Task: estimate the GGA-PBEsol result for CaSn$_{2}$Se$_{3}$ [Immm, No. 71] (remark: doubtful: two programs disagree under PBEsol).
Answer: static ε$_{r}$ 95.5

Task: estimate the r²SCAN result for B5N3PAs [Imm2] (at 6 GPa) (remark: without LO-TO splitting).
Answer: highest phonon wavenumber at q = 0 (without LO–TO splitting) 1059 cm⁻¹

Q: What does rVV10 give for HfZrS2Se2 [C2/m] (on the lattice of HfVS2Se2) (remark: without LO-TO splitting)?
A: The highest phonon wavenumber at q = 0 (without LO–TO splitting) is 319 cm⁻¹.

Task: estimate the r²SCAN result for Hg5SSe3Te [R3m].
Answer: atomic volume 30.0 Å^3/atom

Q: What does GGA-PBEsol give for Na$_{3}$ClF$_{2}$ [P$\bar{3}$m1, No. 164]?
A: The formation energy is -2.36 eV per atom.

Task: estimate the GGA-PBEsol result for Ag$_{4}$Sc [I4/m, No. 87].
Answer: density of electronic states g(E) within roughly 0.2 eV on either side of the Fermi level 0.339 states/eV per atom, direction-averaged ω$_{p}$ 4.357 eV, free-carrier plasma energy in the ab plane 4.307 eV, Drude plasma frequency for light polarized along c 4.456 eV, direction-averaged ρλ 16.20 10⁻¹⁶ Ω m² and resistivity–mean free path product in the basal plane 16.55 10⁻¹⁶ Ω m²

Task: estimate the WC result for CsRb$_{3}$S$_{2}$ [P$\bar{4}$m2, No. 115].
Answer: atomic volume 39.3 Å^3/atom

Q: What does optB88-vdW give for TiS$_{2}$ [P6$_{3}$mc, No. 186]?
A: The density of electronic states g(E) within roughly 0.2 eV on either side of the Fermi level is 0.174 states/eV per atom.

Q: What does GGA-PBEsol give for Sr$_{4}$Sb$_{2}$O [I4mm, No. 107] (ε$_{biax}$ = +2.4% in the (001) plane)?
A: The frequency of the lowest Γ-point optical mode (negative values denote imaginary frequencies) is 46.18 cm⁻¹.

Q: What does GGA-PBEsol give for BiCuSeO [P4/nmm, No. 129] (ε$_{biax}$ = -1.5% in the (001) plane) (remark: without LO-TO splitting)?
A: The highest phonon wavenumber at q = 0 (without LO–TO splitting) is 436 cm⁻¹.

Q: What does r2SCAN+D3(BJ) give for HfZrS$_{4}$ [P2/m, No. 10] (uniaxial strain ε = -2% along [010]) (remark: without LO-TO splitting)?
A: The highest phonon wavenumber at q = 0 (without LO–TO splitting) is 352 cm⁻¹.

Task: estimate the TM result for RbKAu$_{2}$C$_{4}$ [I4/mmm, No. 139].
Answer: reciprocal of the direction-averaged inverse hole effective mass 0.727 m₀

Task: estimate the optB88-vdW result for half-Heusler TiCoSb (uniaxial strain ε = -2% along [110]).
Answer: atomic volume 16.9 Å^3/atom

Task: estimate the GGA-PBEsol result for Ba$_{3}$In$_{2}$As$_{3}$P [C2, No. 5] (pressurized to 1 GPa).
Answer: computed E$_{gap}$ 0.87 eV

Task: estimate the evGW0@PBEsol result for Ga$_{4}$BP$_{5}$ [R3m, No. 160].
Answer: computed direct gap E$_{g}$,dir 1.535 eV

Task: estimate the r²SCAN result for InGa$_{5}$BAs$_{7}$ [R3m, No. 160] (uniaxial strain ε = +3% along [0001]).
Answer: unit-cell parameter a 3.950 Å, c-axis length 70.56 Å, crystallographic density D$_{x}$ 5.219 g/cc, mean distance to the closest neighbouring atom 2.402 Å, shortest bond length from Ga to its first coordination sphere 2.447 Å and maximum first-shell bond length around gallium 2.497 Å

Task: estimate the GGA-PBEsol result for KInO$_{2}$ [P6$_{3}$/mmc, No. 194].
Answer: static ε$_{r}$ 10.1

Q: What does PET-MAD-S 1.6 (machine-learned potential) give for CdHgSTe [Pmm2, No. 25] (ε$_{biax}$ = +0.8% in the (001) plane) (remark: without LO-TO splitting)?
A: The highest phonon wavenumber at q = 0 (without LO–TO splitting) is 251 cm⁻¹.

Q: What does PET-OMAD-S+D3(BJ) (machine-learned potential) give for YZnAsS [R$\bar{3}$m, No. 166]?
A: The formation energy is -1.20 eV per atom.

Task: estimate the GGA-PBEsol result for BeCu$_{2}$Br$_{4}$ [I$\bar{4}$2m, No. 121].
Answer: reciprocal of the direction-averaged inverse hole effective mass 1.039 m₀, Voigt–Reuss–Hill shear modulus 13.49 GPa, Young's modulus (Voigt–Reuss–Hill average) 35.12 GPa, C11 40.06 GPa and C12 18.82 GPa

Q: What does r²SCAN give for Al4N2PAs [Cm]?
A: The density of electronic states g(E) within roughly 0.4 eV on either side of the Fermi level is 0.071 states/eV per atom and the maximum zone-centre vibrational frequency of the computational cell is 662.0 cm⁻¹.

Q: What does DFT-LDA give for KTlSeS [Ima2, No. 46] (uniaxial strain ε = +2.25% along [010])?
A: The computed E$_{gap}$ is 1.14 eV.

Q: What does SOGGA give for eta-Ti$_{3}$N$_{2}$?
A: The computed E$_{gap}$ is 0.00 eV.

Q: What does GGA-PBEsol give for Ir$_{2}$InSn [P4/mmm, No. 123] (remark: doubtful)?
A: The Fermi velocity averaged over the Fermi surface is 8.673 10⁵ m/s.